crystal  space group  case  observed  functional  remark  result
Hf2ZrSnO8  Fmm2  neutral O vacancy defect (3-fold site), cell size N_atoms = 24  -  DFT (r2SCAN)  doubtful: a label or description may not fit the structure that was computed  avg. 1NN radial relaxation around the defect (+ outward, − inward) 0.122 Å; largest atomic shift in the host crystal 0.995 Å
Cu2InGaO4  P-3m1  (11-20) surface, 8.0 Å film  -  SevenNet-0 (machine-learned potential)  -  γ_surf 0.60 J/m2
Sc2InAlN4  R-3m  neutral Sc vacancy defect, cell size N_atoms = 32  -  DFT (PBEsol)  -  avg. 1NN radial relaxation around the defect (+ outward, − inward) 0.117 Å; largest atomic shift in the host crystal 0.127 Å
hexagonal WSi2  P6222  (11-20) slab, thickness t = 5.3 Å  WSi2 (hexagonal, P6222): band gap 0.4 eV (film, from temperature dependence of resistivity, resistivity versus temperature)  DFT (PBEsol)  -  theoretical band-gap energy 0.00 eV
Hf3W3C5  Cm  -  -  DFT (r2SCAN)  -  D(E) averaged from about 0.4 eV below to about 0.4 eV above EF 0.346 states/eV per atom
Sn2ZnO3  P21/m  freestanding sheet, thickness 1 layer  -  PBE+D3(BJ)  -  average distance from each atom to its closest neighbor 2.107 Å; distance between the outermost atomic planes 3.028 Å; lattice parameter a 3.796 Å; unit-cell edge length b 11.54 Å
fluorite-type CoSi2  Fm-3m  (111) slab, thickness t = 15.3 Å  -  DFT (r2SCAN)  doubtful: it includes the strain energy of another functional's geometry  γ_surf 1.64 J/m2
CuInF4  Cmmm  -  -  DFT (PBE)  doubtful  D(E) averaged from about 0.4 eV below to about 0.4 eV above EF 0.246 states/eV per atom; spin polarization around the Fermi energy -50.13 %